Simulation summary

Compound, Symmetry, Case, Theory, Remark, Result
Y₆Bi₂Sb₃Te, "P1̄, triclinic", "substitutional tungsten on the antimony site (site 1 of 2), 1 out of 9", DFT-HSE06, -, substitution energy 7.6 eV
MgZrSb, -, "(100)-cut slab, about 11 Å thick, orientation given in the ordered crystal's axes, with cadmium in place of the outermost magnesium", DFT-HSE06, -, calculated band gap 0.0 eV
ordered WS₁.₅Te₀.₅, "Cm, monoclinic", "freestanding sheet, 2-layer", r2SCAN+D3(BJ)-ATM+SOC, -, calculated band gap 0.4 eV
CsBeBr3, R3m, "neutral Br vacancy, 35-atom cell", DFT-PBEsol, -, mean outward shift of the defect site's first shell of neighbours 1.997 Å; largest shift of a host atom 2.302 Å
HfZrCSi, "P4/mmm, tetragonal", "(110) surface, slab thickness = 10.0 Å", r2SCAN+SOC, doubtful: it includes the strain energy of another functional's geometry, surface energy 1.0 J/m2
MgScRhPt, "P4̄2m, tetragonal", -, DFT-r2SCAN, -, density of states within about 0.4 eV of the Fermi level 0.344 states/eV per atom
Sc₄PtAu₂Zn, "R3̄m, rhombohedral", "(112̄0) surface, slab thickness = 4.7 Å", PET-OMat-S (machine-learned potential), -, surface energy 1.1 J/m2
In₂GaPAs₂, "Pm, monoclinic", -, DFT-r2SCAN, -, density 5.197 g/cm³; mean distance to the nearest neighbour 2.496 Å; lattice constant a 7.223 Å; lattice constant b 4.166 Å; lattice constant c 10.20 Å; β of the conventional cell 90.24 °